Calculated properties

Crystal  Space group  System  Method  Remark  Highest zone-center phonon [cm⁻¹]
AlSb3S2Se4  Cm  -  PET-MAD-S 1.6 (machine-learned potential)  without LO-TO splitting  470
Ta2PtCu3  R-3m  -  hybrid DFT (HSE06)  without LO-TO splitting  344
YHfCu2  P4/mmm  -  DFT (PBEsol)  without LO-TO splitting  166
BaSe2S  P-421m  -3% uniaxial strain along [100], other dimensions held  hybrid DFT (HSE06)  without LO-TO splitting  396
In3AlAs3Bi  R3m  -  PET-MAD-S 1.6 (machine-learned potential)  without LO-TO splitting  299
TiRhAl2  P-6m2  -  BEEF-vdW  without LO-TO splitting  339
L12 MnZn3  Pm-3m  -  DFT (PBEsol)  not the ground state; without LO-TO splitting  246
RbAuICl  Cm  on the lattice of KAuICl  DFT (r2SCAN)  without LO-TO splitting  319
MgPd3Pt2  P-3m1  -  PET-OMat-S (machine-learned potential)  without LO-TO splitting  255
Cs2H2S  C2/c  -  DFT (LDA)  without LO-TO splitting  4163
Sr3AsBr3  Pm-3m  -  DFT (PBEsol)  without LO-TO splitting  151
Cd3Zn3S4Te2  P3m1  -  PET-OMat-S (machine-learned potential)  without LO-TO splitting  305